Simulation summary

crystal & space group & method & formation energy [eV/atom] \\
\hline
Ba3AlAs3 & Cmce & r²SCAN+rVV10 & -1.29 \\
Ge5 Sb1 Y8 & I$\bar{4}$ & r²SCAN & -1.04 \\
Cu1 Ge2 Hf1 & P4/nmm & r²SCAN & -0.41 \\
Er1 O1 Si1 & R$\bar{3}$m & r²SCAN+rVV10 & -2.45 \\